Calculated properties

crystal, space group, theory, volume [A^3/atom]
KNi2P4, I4/mmm, DFT (PBEsol), 16.8
GdGe39SbTe8Se31, P1, DFT (r2SCAN), 25.9
LiCa3GdPd11O16, Cm, r²SCANh, 11.8
IrSiSe, P21/c, DFT (r2SCAN), 17.1
Cs3Ta2As4O12I, R-3, DFT (r2SCAN), 21.3
Sc8RuPd5Cu2, P4/nmm, DFT (r2SCAN), 17.5
PrAcAl2O6, R32, DFT (r2SCAN), 11.1
CuPt-ordered GaAlAs2, R3m, r²SCAN+rVV10, 22.6
ordered Cd0.75Zn0.25Te, P63mc, r²SCAN+rVV10, 32.9
Ca2Rh3Ir3B4, P2/m, DFT (r2SCAN), 13.1
Pb2BiO2I2F, P4/nmm, r²SCAN+rVV10, 23.9
Cs4AsCl3, P21, r²SCAN+rVV10, 40.4